DFT results

reaction Ru(PhEt)* + O* → Ru(cyclo[C(CHCH3)CHCHCHCHCH])* + OH* on Ru(10-11), PhEt: ethylbenzene
functional: rev-vdW-DF2
remark: the barrier may be too low, as DFT didn't follow the whole path
carbon-hydrogen distance in the activated complex (bond being broken): 1.67 Å
H–O distance in the transition state, forming bond: 1.06 Å
absolute value of the transition-state imaginary frequency, frozen slab: 169 cm⁻¹
q_Bader(ads) at the TS: -0.46 e
ΔZPE‡ (forward): -0.12 eV

surface reaction cyclo[C(CH2CH3)CH2CH2CH2CH](ads) → cyclo[C(CH2CH3)CH2CH2CHCH](ads) + H(ads) on Mo(110)
functional: rev-vdW-DF2
carbon-hydrogen distance in the activated complex (bond being broken): 1.53 Å
absolute value of the transition-state imaginary frequency, frozen slab: 829 cm⁻¹
q_Bader(ads) at the TS: -0.90 e
ΔZPE‡ (forward): -0.14 eV

surface decomposition of C2H5* to C2H4* + H* on the Si termination of tetragonal-phase MoSi2(112)
functional: rev-vdW-DF2
carbon-hydrogen distance in the activated complex (bond being broken): 1.68 Å
absolute value of the transition-state imaginary frequency, frozen slab: 548 cm⁻¹
q_Bader(ads) at the TS: -0.52 e
ΔZPE‡ (forward): -0.16 eV

H-transfer step from adsorbed CH3C(O)CHO to the Cu(111) surface, CH3C(O)CHO* → CH3C(O)CO* + H*
functional: rev-vdW-DF2
carbon-hydrogen distance in the activated complex (bond being broken): 1.81 Å
absolute value of the transition-state imaginary frequency, frozen slab: 736 cm⁻¹
q_Bader(ads) at the TS: -0.81 e
ΔZPE‡ (forward): -0.18 eV

H-transfer step from adsorbed CH3CHC(O)CCHCHC to the Ir(111) surface, CH3CHC(O)CCHCHC* → CH3CC(O)CCHCHC* + H*
functional: rev-vdW-DF2
carbon-hydrogen distance in the activated complex (bond being broken): 1.50 Å
absolute value of the transition-state imaginary frequency, frozen slab: 669 cm⁻¹
q_Bader(ads) at the TS: -0.64 e
ΔZPE‡ (forward): -0.15 eV

surface reaction CH3CHCH_ads → CH3CCH_ads + H_ads on NiAl(110), Al/Ni termination
functional: rev-vdW-DF2
carbon-hydrogen distance in the activated complex (bond being broken): 1.65 Å
absolute value of the transition-state imaginary frequency, frozen slab: 741 cm⁻¹
q_Bader(ads) at the TS: -1.26 e
ΔZPE‡ (forward): -0.13 eV

reaction Rh(acac)* → Rh(CH3C(O)CHC(CH2)O)* + H* on Rh(211), acac: acetylacetonate
functional: rev-vdW-DF2
carbon-hydrogen distance in the activated complex (bond being broken): 1.44 Å
absolute value of the transition-state imaginary frequency, frozen slab: 833 cm⁻¹
q_Bader(ads) at the TS: -0.46 e
ΔZPE‡ (forward): -0.16 eV

the reaction CH3CHCHC* → CH3CCHC* + H* on Al-terminated θ-CuAl2(001)
functional: rev-vdW-DF2
carbon-hydrogen distance in the activated complex (bond being broken): 1.66 Å
absolute value of the transition-state imaginary frequency, frozen slab: 871 cm⁻¹
q_Bader(ads) at the TS: -2.82 e
ΔZPE‡ (forward): -0.19 eV

the reaction CH3CHO* → CH3CO* + H* on Al-terminated RuAl(100)
functional: rev-vdW-DF2
carbon-hydrogen distance in the activated complex (bond being broken): 1.79 Å
absolute value of the transition-state imaginary frequency, frozen slab: 577 cm⁻¹
q_Bader(ads) at the TS: -1.64 e
ΔZPE‡ (forward): -0.14 eV

H-transfer step from adsorbed CH3CH(CH3)NCHCNC(CH3)CH3 to the Ni(111) surface, CH3CH(CH3)NCHCNC(CH3)CH3* → CH3CH(CH3)NCHCNC(CH2)CH3* + H*
functional: rev-vdW-DF2
carbon-hydrogen distance in the activated complex (bond being broken): 1.42 Å
absolute value of the transition-state imaginary frequency, frozen slab: 737 cm⁻¹
q_Bader(ads) at the TS: -0.81 e
ΔZPE‡ (forward): -0.18 eV

the reaction CoCp2* → Co(cyclo[CCHCHCHCH])(Cp)* + H* on Co/Si-terminated CoSi(100) precovered with 20.5 Co per nm², 1.56 nm² cell
functional: rev-vdW-DF2
carbon-hydrogen distance in the activated complex (bond being broken): 1.62 Å
absolute value of the transition-state imaginary frequency, frozen slab: 740 cm⁻¹
q_Bader(ads) at the TS: -0.39 e
ΔZPE‡ (forward): -0.26 eV

CCHCHCHCO* + O* -> CCHCCHCO* + OH* on Co (0001)
functional: rev-vdW-DF2
carbon-hydrogen distance in the activated complex (bond being broken): 1.45 Å
H–O distance in the transition state, forming bond: 1.28 Å
absolute value of the transition-state imaginary frequency, frozen slab: 1521 cm⁻¹
q_Bader(ads) at the TS: -2.09 e
ΔZPE‡ (forward): -0.19 eV

surface reaction N(CH3)2_ads → CH3NCH2_ads + H_ads on NiSi(111), Ni/Si termination
functional: rev-vdW-DF2
carbon-hydrogen distance in the activated complex (bond being broken): 1.77 Å
absolute value of the transition-state imaginary frequency, frozen slab: 530 cm⁻¹
q_Bader(ads) at the TS: -0.78 e
ΔZPE‡ (forward): -0.13 eV